compound; system; theory; remark; harmonic vibrational wavenumber ν̃ [cm^-1]; ν̃_harm with H replaced by ²H [cm^-1]
SiO2(101) (α-cristobalite, 4.9 single silanols/nm²); "band of the Si-O stretch of OH bonded to Si (mixed with the motion of the slab's own bonds; one mode per cell) at the reacting site before the step O-HfBr3* + H2S → O-HfBr2(SH)* + HBr (earlier: HfBr4 binds at O-H and loses Br as HBr), 1.6 nm² supercell"; r2SCAN+rVV10; such values missed their lab check in r2SCAN+rVV10; 962; 942